At the rVV10 level, Cd₂HgS₂Se (No. 1) shows an average distance from Cd to its 2 nearest neighbors of 2.588 Å.